Simulation summary

formula & case & method & remark & net growth per cycle (GPC) of Mo at 100 °C [atoms/nm²] \\
\hline
Mo thermal ALD on Mo(110) with MoF5 as the precursor and H2O as the co-reactant & doses: 10 Pa for 2 s then 100 Pa for 10 s, with 5 s purges & a mean-field microkinetic model on r2SCAN+rVV10//rev-vdW-DF2 (worse than guessing on published processes) & this model missed its lab check; saturation is unsure, as dense layers rebuild the surface; no growth of Mo; that may be false, as this functional puts deposition too far uphill & 0.00 \\